Simulation summary

Within r2SCAN, TiVW [P3m1] is found to have an electronic density of states near the Fermi level (within about 0.2 eV) of 1.130 states/eV per atom, a Fermi velocity averaged over the Fermi surface of 2.926 10⁵ m/s, a direction-averaged ω_p of 4.815 eV, an intraband plasma energy for polarisation parallel to the basal plane of 4.528 eV, an unscreened plasma frequency along c of 5.342 eV and a direction-averaged ρλ of 7.872 10⁻¹⁶ Ω m².

Within PBEsol, K2InBiCl6 [R3] is found to have an elastic Debye temperature θ_D of 135.0 K.